When the 11 O atoms (those within 4 Å of the defect) at interstitial H (charge -1; as H on metal; nearest metals In at 1.9 Å, In at 2.1 Å, In at 2.8 Å, In at 2.8 Å and Zn at 2.9 Å) in amorphous InGaZnO4 of low density (4.75 g/cm³) is calculated with r²SCAN (remark: not checked against measurements; a learned potential made the glass; the structure isn't a minimum in HSE06; usually not the lowest form at this charge; without the cell's charged background, about 0.2 eV higher per unit of positive charge), the average initial-state O 1s core-level binding energy shift relative to the same atoms in the defect-free structure is -0.34 eV.